Calculated properties

the reaction Mo(N(CH3)2)4(NH)* → Mo(N(CH3)2)4* + NH* on Mo/N-terminated β-Mo2N(001) | r²SCAN+rVV10//rev-vdW-DF2 (remark: this method puts whole depositions too far uphill; may include the slab's own magnetism) | reaction energy for separately adsorbed reactants and products: 0.15 eV
Ni2Al3 (#164), bound C–vacancy pair, with the vacancy on the Ni site,, C next to 4 Al | PBEsol on rescaled r²SCAN geometries (remark: not checked against measurements) | interstitial C–vacancy binding energy without zero-point correction (positive = attractive): 1.04 eV | energy released when the vacancy captures an interstitial C atom (positive if exothermic, with r²SCAN zero-point correction): 1.07 eV
cyclo[CH(SiI2)CHCHCHCH](a) → cyclo[CH(SiI)CHCHCHCH](a) + I(a) step on a Mo3Si(110) slab with Si termination | rev-vdW-DF2 (remark: not checked against measurements) | reaction energy for separately adsorbed reactants and products: 0.18 eV
Rh(CO)2 adsorbate on Rh(211) | rev-vdW-DF2 | net QTAIM charge on the adsorbate: -0.43 e | adsorbate-induced work function change, one adsorbate per 1.07 nm²: 0.59 eV | upper end of the adsorbate's harmonic vibrational spectrum: 1800 cm-1
gaseous ZnEt, name: ethylzinc | binary-encounter-Bethe (BEB) theory on Hartree-Fock orbitals with an ωB97M-V threshold (remark: not checked against measurements) | total electron-impact ionization cross section at 50 eV: 8.77 Å² | total electron-impact ionization cross section at 70 eV: 9.11 Å² | total electron-impact ionization cross section at 100 eV: 8.80 Å² | total electron-impact ionization cross section at 200 eV: 7.10 Å² | total electron-impact ionization cross section at 500 eV: 4.39 Å² | total electron-impact ionization cross section at 1000 eV: 2.77 Å²
aqueous SiH(SiH3)2-H + H2O reaction (Si-H cleavage, Si cluster model), 4 further explicit waters, in pure water, associative path | r²SCAN-D4/SMD//B3LYP-D4 (remark: this method missed its lab check) | complexation free energy at 25 °C (reactant complex minus separated reactants): 24.1 kJ mol⁻¹ | Gibbs free energy of the intermediate (adduct) relative to the separated reactants at 25 °C: 105.2 kJ mol⁻¹ | ΔG(TS2) vs. separated reactants (Si-H breaks, 2 H transfers, 25 °C): 104.1 kJ mol⁻¹ | G(product complex) − G(separated reactants) at 25 °C: -30.4 kJ mol⁻¹
HfZrO4 (#7), interstitial H neighboring a C-on-O substitution, polar orthorhombic phase, Hf and Zr in alternate (001) planes, charge +3, at a 3-fold site of O, C1 symmetry, local vibrational mode: the highest of 5, mainly a stretch of C-H | RPBE at r²SCAN's lattice (remark: the structure may be metastable in r2SCAN) | harmonic vibrational frequency: 2951 cm-1
surface reaction Rh(C2H5)F2_ads → Rh(C2H5)F_ads + F_ads on RhAl(110), Al/Rh termination | harmonic transition-state theory on optB88-vdW//rev-vdW-DF2 (remark: the same calculation in rev-vdW-DF2 missed its lab check on barriers) | lg(k_fwd/s⁻¹) at 200 °C: 8.8 | lg(k_fwd/s⁻¹) at 300 °C: 9.5 | lg(k_fwd/s⁻¹) at 400 °C: 10.0 | log10 of the reverse rate constant in s⁻¹ at 300 °C, per site at unit coverages: 7.2
amorphous InGaZnO_x (In/Ga/Zn molar ratio 1/3/2), O atom (bonded to 1 In, 1 Ga and 1 Zn at 1.85 to 2.17 Å), defect-free, quenched sample 1 | r²SCAN with semicore states (remark: such values missed their lab check; a learned potential made the glass) | electric quadrupole coupling constant C_Q of the O-17 nucleus: 6.10 MHz
La on Hf's site in a stack of monoclinic HfO2(001) between TiN(111) electrodes, 2.7 Å from the electrode's outer plane at interface 1, at a site bonded to 6 O, 6.3×10¹³ per cm² | LAK (remark: one site in one model; not checked against measurements) | formation energy at the electrode Fermi level, referenced to dhcp La and hcp Hf: 0.21 eV
the aqueous equilibrium [VO2(H2O)4]⁺ + C3H4O4 ⇌ [VO2(C3H4O4)(H2O)3]⁺ + H2O, ligand, in any protonation state: malonate | r²SCAN-D4/SMD//B3LYP-D4 with 12 explicit outer waters (remark: not checked against measurements, and ωB97M-V/SMD's mean absolute error on binding constants is 1.8 log units) | log10 equilibrium constant (25 °C): -3.8
w-AlN, diffusion of interstitial He, path: the lowest for long-range travel along one line, charge 0 | DFT (r2SCAN) (remark: not checked against measurements) | migration barrier: 1.76 eV | activation volume for migration (positive when the barrier increases with pressure): 2.0 Å³ | slope of migration energy vs. tensile biaxial strain in the (001) plane: -132 meV/% | dE_m/dε (uniaxial stress ∥ [100], tensile ε > 0): -47 meV/%